With DFT-PBEsol, we obtain for rhombohedral Li2 Ni3 O8 Sb1 in #166 (+4.5% biaxial strain in the (0001) plane) a strain normal to the (0001) plane of -3.077 %.

Calculations on rhombohedral S1 Sb3 Sc1 Te5 in #160 with r2SCAN+rVV10 yield a theoretical smallest direct gap of 0.439 eV.

Calculations on orthorhombic Ge1 Si1 Ti1 Zr1 in #47 with DFT-PBEsol yield a formation energy of -0.6 eV per atom.

With PET-MAD-S 1.6 (machine-learned potential), we obtain for Y6ScAlN8 in P2/m a formation energy of -1.8 eV per atom.